| crystal | space group | functional | formation energy [eV/atom] |
|---|---|---|---|
| lanthanum plutonium oxide (La$_{2}$Pu$_{2}$O$_{7}$) | Fd$\bar{3}$m | r²SCAN+U | -3.66 |
| paracelsian-type SrGa$_{2}$Si$_{2}$O$_{8}$ | - | r2SCAN | -2.78 |
| rubidium silver platinum bromide (RbAgPtBr$_{6}$) | P312 | r²SCAN+rVV10 | -0.70 |
| radium scandium americium oxide (Ra$_{2}$ScAmO$_{6}$) | Fm$\bar{3}$m | r2SCAN | -3.14 |